Simulation summary

crystal & symmetry & functional & remark & highest-frequency Γ mode without LO–TO splitting [cm⁻¹] \\
\hline
CaCoTeO5 & C2/c & GGA-PBEsol & without LO-TO splitting & 626 \\
Rb2AuCuTe2 & C2/m & PET-OMAD-S (machine-learned potential) & without LO-TO splitting & 273 \\
Ir6CoGa5 & Immm & MACE-MPA-0 (machine-learned potential) & without LO-TO splitting & 217 \\
Ba2LuWO6 & Fm-3m & GGA-PBEsol & without LO-TO splitting & 798 \\